Simulation summary

When tetragonal In2Ru3Ta (space group P4/mmm, #123) is calculated with HSE06, the density of states N(E) averaged over approximately E_F ± 0.2 eV is 0.260 states/eV per atom. When monoclinic W2Cr (space group C2/m, #12) is calculated with PBEsol, the density of states N(E) averaged over approximately E_F ± 0.2 eV is 0.583 states/eV per atom, the Hill shear modulus is 132.2 GPa, the modulus of elasticity (Hill average) is 346.1 GPa, the Voigt-Reuss-Hill Poisson ratio ν_VRH is 0.309, the longitudinal wave speed c_L in a polycrystal is 5.431 km/s and the v_t (polycrystal) is 2.853 km/s. When Ta5Fe (space group P4/mmm) (+2.4% biaxial strain in the (100) plane, other dimensions held) is calculated with r2SCAN+rVV10, the density of states N(E) averaged over approximately E_F ± 0.2 eV is 0.900 states/eV per atom, the DOS spin polarization near E_F is 5.54 %, the largest atomic spin magnetic moment is 1.855 μB, the E_strained − E_unstrained is 25.73 meV atom⁻¹ and the mean in-plane stress (negative in compression) is 9.643 GPa. When tetragonal SnGaAg2Sr (space group I4mm, #107) is calculated with vdW-DF-cx, the density of states N(E) averaged over approximately E_F ± 0.2 eV is 0.428 states/eV per atom. We ran HSEsol on tetragonal PbBeSb2 (space group I-42d, #122) (ε_biax = +2% in the (100) plane, all other strains zero) and found that its density of states N(E) averaged over approximately E_F ± 0.2 eV is 0.035 states/eV per atom, its E_strained − E_unstrained is 7.910 meV atom⁻¹ and its mean in-plane stress (negative in compression) is 2.147 GPa. When CaPtSi2 (space group P63/mmc) (on the lattice of CaNiSi2) is calculated with AM05, the density of states N(E) averaged over approximately E_F ± 0.2 eV is 0.392 states/eV per atom. We ran r2SCAN on L12 Ni3Ti and found that its density of states N(E) averaged over approximately E_F ± 0.2 eV is 0.362 states/eV per atom, its average band velocity magnitude at E_F is 2.237 10⁵ m/s, its direction-averaged Drude plasma frequency is 2.546 eV and its ⟨ρλ⟩ (orientational average) is 38.21 10⁻¹⁶ Ω m². When tetragonal ZnRh2TiLa (space group I-4m2, #119) is calculated with HSE06, the density of states N(E) averaged over approximately E_F ± 0.2 eV is 0.493 states/eV per atom. We ran HSE06 on rhombohedral PbNi5 (space group R32, #155) (lattice fixed to that of Pd5Pb) (remark: doubtful: the cell isn't fully relaxed) and found that its density of states N(E) averaged over approximately E_F ± 0.2 eV is 0.381 states/eV per atom, its DOS spin polarization near E_F is -15.44 % and its largest atomic spin magnetic moment is 1.010 μB. When Mn4CP (space group I422) is calculated with r2SCAN, the density of states N(E) averaged over approximately E_F ± 0.2 eV is 0.509 states/eV per atom, the DOS spin polarization near E_F is 0.66 % and the largest atomic spin magnetic moment is 2.999 μB. We ran PBEsol on tetragonal Ga2AgLu3 (space group P4/mmm, #123) and found that its density of states N(E) averaged over approximately E_F ± 0.2 eV is 0.665 states/eV per atom, its Hill shear modulus is 26.74 GPa, its modulus of elasticity (Hill average) is 72.01 GPa, its elastic tensor component C11 is 93.50 GPa, its elastic tensor component C12 is 63.14 GPa and its elastic tensor component C13 is 75.78 GPa. When tetragonal Cu3V2 (space group I4/mmm, #139) is calculated with WC, the density of states N(E) averaged over approximately E_F ± 0.2 eV is 0.998 states/eV per atom. When rock-salt ZrC (space group Fm-3m, #225) (uniaxial strain ε = +1% along [111]) is calculated with rSCAN, the density of states N(E) averaged over approximately E_F ± 0.2 eV is 0.135 states/eV per atom, the E_strained − E_unstrained is 1.623 meV atom⁻¹ and the uniaxial normal stress (compression negative) is 4.040 GPa. When monoclinic Pt2TiGe3 (space group Pm, #6) (lattice fixed to that of HfPt2Ge3) is calculated with HSE03, the density of states N(E) averaged over approximately E_F ± 0.2 eV is 0.503 states/eV per atom. When rhombohedral CdB (space group R-3m, #166) is calculated with vdW-DF-cx, the density of states N(E) averaged over approximately E_F ± 0.2 eV is 0.302 states/eV per atom and the average band velocity magnitude at E_F is 9.430 10⁵ m/s. When tetragonal Al3Ir4Ti (space group I4/mmm, #139) is calculated with AM05, the density of states N(E) averaged over approximately E_F ± 0.2 eV is 0.304 states/eV per atom.